polar orthorhombic (Pca21) HfO2 with Ba on 3.12% of the cation sites and compensating vacancies on 1.56% of the O sites, stress-free, one quasi-random Hf31BaO63 cell by HSE06 on r2SCAN+rVV10 geometries (remark: not checked against measurements) → calculated band gap (counting any defect levels) 5.58 eV
amorphous In-Ga-Zn oxide (In:Ga:Zn = 5:1:6), O atom (bonded to 4 In; 2.90 Å from the defect) at interstitial H (charge +1; as a hydroxyl; nearest metals Zn at 2.5 Å, Zn at 2.6 Å, In at 2.7 Å, In at 3.0 Å and Zn at 3.3 Å) by r2SCAN (remark: such values missed their lab check; a learned potential made the glass) → quadrupole coupling C_Q of ¹⁷O -2.39 MHz, field-gradient asymmetry η 0.72
an antiparallel bilayer of SnSe2 in AbC AcB stacking, at -4% biaxial strain, sites lettered from the bottom, anions in capitals by optB86b-vdW (remark: not checked against measurements) → electrostatic potential step (vacuum above minus below) 18.8 mV, interlayer shear mode of rigid layers 15.8 cm-1, interlayer breathing mode of rigid layers 26.3 cm-1, mean electrostatic potential at the upper layer's atoms minus the lower's 24.1 mV
wurtzite Al0.75Sc0.25N co-doped with Ca (2.08% of cation sites) and Zr (2.08% of cation sites), stress-free, one Al34Sc12ZrCaN48 SQS, most favourable unconstrained ferroelectric reversal path identified in a cell of 48 f.u. by r2SCAN+rVV10 → volume per cation site (at the transition state) 23.11 Å³, c/a ratio (at the transition state) 1.524, calculated band gap (at the transition state) 3.16 eV
adsorbed Si2 on Ir(211) by rev-vdW-DF2 (remark: some starts fell apart, so it may be short-lived) → net Bader charge on the adsorbate 1.53 e, work function change on adsorption (one adsorbate per 1.09 nm²) -0.19 eV, highest harmonic wavenumber of the adsorbate 376 cm-1
zinc-blende GeSi [F-43m], Mn on Si's site, ordered model, neutral, 3 unpaired electrons by r2SCAN (remark: rough, as its electronic state depends on the k-points; sensitive to a small gap between the defect's levels) → stretching force constant between Mn and Ge (the nearest Ge) 7.4 eV/Å², stretching force constant between Mn and Ge (the 2nd to 4th nearest Ge) 5.6 eV/Å²
α-cristobalite SiO2(101) with 4.9 single silanols per nm², surface O atom (bonded to H and Si, and to Hf of the adsorbate; 0.1 Å above the adsorbate-free surface's top heavy atom) beside the adsorbed product of the step B-O-H* + HfCl4 → B-O-HfCl3* + HCl (earlier: BCl3 binds at O-H and loses Cl as HCl, then H2O replaces the grafted group's Cl with OH, releasing HCl (twice)), coverage 0.61 per nm² by HSE06 ΔSCF on r2SCAN+rVV10 geometries (remark: its lab check passed, but had no case like this; the product may have lower forms) → core-level O 1s binding energy (from the vacuum level of the adsorbate-free surface, calibrated to one measured line) 539.13 eV, core-level O 1s binding-energy shift (relative to the substrate's own line) 1.17 eV
PH3 adsorbed on a bare NiAl(110) slab, molecularly adsorbed at 1.08 per nm² by vdW-DF2 → shortest bond from adsorbate P to surface Ni 2.25 Å